DFT results

At the BLYP+D3 level, KClF6 in R-3m (+0.8% biaxial strain in the (11-20) plane) shows an elastic strain energy of 0.418 meV/atom and a mean in-plane stress σ∥ (positive = tensile) of 0.538 GPa.
According to PBEsol, SrVF6 in R-3m (spins alternating (10-11) planes) has a volume per atom of 12.6 Å³ per atom.
At the r2SCAN level, Ni3HgAlGa in Pmmm (-1% biaxial strain in the (001) plane) shows an electronic density of states near the Fermi level (within about 0.4 eV) of 0.453 states/eV per atom, an elastic strain energy of 1.699 meV/atom and a mean in-plane stress σ∥ (positive = tensile) of -2.017 GPa.
According to HSE06, MnFe2PtPd2 in P4mm has a magnetic moment of 0.00 μ_B/atom.
According to PBEsol, SrSiF6 in R-3 has a volume per atom of 17.1 Å³ per atom.
According to PBEsol, TaCu2Al5 in I4/mmm has an E_form of -0.19 eV atom⁻¹.
According to PET-MAD-S 1.6 (machine-learned potential), LiAlSnSe4 in I-4 has a lowest ω_opt(Γ) (< 0 if imaginary) of 71.89 cm⁻¹.
At the HSE06 level, SrV10O15 in Cmce (+3% uniaxial strain along [010], other dimensions held) (remark: doubtful) shows a calculated VBM–CBM gap of 0.52 eV.
According to OFR2, ScTiPd6 in P4/mmm (+2% biaxial strain in the (001) plane) (remark: doubtful) has an electronic density of states near the Fermi level (within about 0.2 eV) of 0.460 states/eV per atom.
At the r2SCAN level, Sr3Sc2O5Te in P4/mmm shows a volume per atom of 17.4 Å³ per atom.
At the BLYP level, TaRhCoZn in I-4m2 shows an electronic density of states near the Fermi level (within about 0.2 eV) of 0.374 states/eV per atom and a Fermi velocity averaged over the Fermi surface of 5.054 10⁵ m/s.
At the r²SCAN+D3(BJ) level, AuCl3 in P2_1/c (+2.25% biaxial strain in the (001) plane, other dimensions held) shows a strong optical absorption onset E_onset at 10 μm⁻¹ of 1.902 eV, a spectral reflectance at 589 nm of 26.86 %, a n(589 nm) of 2.736, an extinction coefficient at 589 nm of 1.004, a n(193 nm) of 1.673 and an extinction coefficient at 193 nm of 0.455.
According to r2SCAN, Co4Ag3 in R-3m (-0.75% uniaxial strain along [11-20]) has an electronic density of states near the Fermi level (within about 0.2 eV) of 0.583 states/eV per atom, a spin polarization P close to the Fermi level of -56.45 %, a highest spin magnetic moment among all atomic sites of 1.992 μB, an elastic strain energy of 0.381 meV/atom and a uniaxial stress σ (positive in tension) of -1.338 GPa.
According to HISS, Ba2Mn2O5 in P4/mmm (remark: not the ground state) has a highest spin magnetic moment among all atomic sites of 3.467 μB.
According to PET-OMAD-S (machine-learned potential), HfTaAl in P6_3/mmc has a B0 of 135 GPa.
According to PET-OMat-S (machine-learned potential), AuPbSb in F-43m has a lowest ω_opt(Γ) (< 0 if imaginary) of 57.00 cm⁻¹.
At the rMS-RPBEl level, Ag5Al4 in Immm shows an electronic density of states near the Fermi level (within about 0.2 eV) of 0.348 states/eV per atom.
According to MS2, Ru5CoNi2 in I4/mmm (remark: doubtful: it includes the strain energy of another functional's geometry) has an E_form of 0.16 eV atom⁻¹.
Experiment gives MnB2 (P6/mmm) a band gap of 0 eV (a metal, no gap). At the vdW-DF-cx+SOC level, MnB2 in P6/mmm shows a calculated VBM–CBM gap of 0.00 eV.
According to PET-MAD-S 1.6 (machine-learned potential), SiGe4C3 in I-42m (+3% biaxial strain in the (100) plane) has a volume per atom of 14.6 Å³ per atom.
At the PET-OMat-S (machine-learned potential) level, IrPtNi2Al4 in I4mm shows an arithmetic mean of the Voigt and Reuss shear moduli of 54.63 GPa, a Young's modulus E in the Hill approximation of 148.6 GPa, a C11 of 260.2 GPa, a C12 of 100.7 GPa, a C13 of 169.2 GPa and a C33 of 192.8 GPa.
At the r²SCAN+rVV10 level, Mo2FePt9 in P4/mmm (on the lattice of Cr2FePt9) shows an electronic density of states near the Fermi level (within about 0.4 eV) of 0.921 states/eV per atom, a spin polarization P close to the Fermi level of 4.48 % and a highest spin magnetic moment among all atomic sites of 3.562 μB.
According to vdW-DF2, MgVO3 in Cmcm (+1.6% biaxial strain in the (100) plane) has a highest spin magnetic moment among all atomic sites of 0.971 μB.
At the r2SCAN level, Pb2GeO4 in I4/mmm shows an E_form of -1.44 eV atom⁻¹.
At the r2SCAN level, AuAlS2 in I-42d (remark: without LO-TO splitting) shows a highest-frequency Γ mode without LO–TO splitting of 444 cm⁻¹.
According to PBEsol, Hf3Cr2C4N in R3m (remark: doubtful) has an E_form of -0.67 eV atom⁻¹.
According to r2SCAN, orthorhombic BaCu2Se2 has a maximum distance from Ba to its first-shell neighbors of 3.661 Å.
According to rVV10, MnVSe3 in P2_1/m (+2.25% biaxial strain in the (001) plane) has a magnetic moment of 0.00 μ_B/atom.
At the PBEsol level, CaMg2Ir in Cmcm (+1% biaxial strain in the (001) plane, other dimensions held) shows an electronic density of states near the Fermi level (within about 0.2 eV) of 0.410 states/eV per atom, an elastic strain energy of 1.620 meV/atom and a mean in-plane stress σ∥ (positive = tensile) of 1.223 GPa.
According to rigid-ion Morse (force field), Mg2CoO3 in Immm (remark: not the ground state) has a Debye temperature derived from elastic moduli of 729.0 K.
According to PBEsol, MgHg2ZnTe4 in R3m has a density ρ of 6.370 g/cc, a mean nearest-neighbour (NN) spacing of 2.742 Å, a cell parameter a of 4.519 Å, a length of lattice vector c of 88.55 Å and a ⟨d⟩ from the Hg site to its 4 NNs of 2.801 Å.
According to SevenNet-l3i5 (machine-learned potential), SrBaNb2O6 in P4/mmm has an arithmetic mean of the Voigt and Reuss shear moduli of 72.64 GPa, a Young's modulus E in the Hill approximation of 190.5 GPa, a C11 of 318.2 GPa, a C12 of 94.85 GPa, a C13 of 92.56 GPa and a C33 of 316.2 GPa.